crystal  system  theory  remark  height above the adsorbate-free surface's top heavy atom [Å]
bare cubic TaN(100), distorted  N atom (bonded to 2 C and Hf, and to Ta of the surface; N-C 1.47 to 1.49 Å, N-Hf 2.28 Å, N-surface Ta 2.32 Å; one of 2 alike) of intact adsorbed Hf(NEtMe)4, coverage 0.65 per nm²  r2SCAN+rVV10  the thin slab distorts; the surface is metastable, as it has a lower form  1.8
clean (100) surface of germanium with p(2×2) ordering of buckled dimers  N atom (in C8H24N4Ta; bonded to 2 C and Ta; N-C 1.44 to 1.46 Å, N-Ta 2.00 Å; one of 3 alike) of reacted Ta(NMe2)5 (split into C8H24N4Ta (on Ge) and C2H6N (on Ge)), surface concentration Γ = 0.78 nm⁻²  r2SCAN+rVV10  other products may be lower  2.0
amorphous SiO2 with a surface OH density of 4.1 nm⁻²  O atom (in C12H28HfO4; bonded to C and Hf; O-C 1.41 Å, O-Hf 1.93 Å; one of 2 alike) of reacted Hf(OiPr)4 (split into C9H21HfO3 (on O) and C3H7O (on Si)), surface concentration Γ = 0.34 nm⁻²  r2SCAN+rVV10  one small patch, and a learned potential made the glass; the surface is metastable, as it has a lower form; other products may be lower  2.3
bare β-Si3N4(0001)  Cl atom (bonded to Ta; Cl-Ta 2.22 Å) of intact adsorbed TaCl5, coverage 0.67 per nm²  r2SCAN+rVV10  the surface is metastable, as it has a lower form; partly dissociated, with a bond stretched by over 18%  1.8
Ir(111) with one fcc-bound O atom per four top-layer Ir atoms (2×2 periodicity)  Br atom (bonded to 3 Ir of the surface; Br-surface Ir 2.54 to 2.80 Å) of reacted SiBr4 (split into Br2Si (on Ir and O) and 2 × Br (on Ir)), surface concentration Γ = 0.98 nm⁻²  r2SCAN+rVV10  other products may be lower  1.0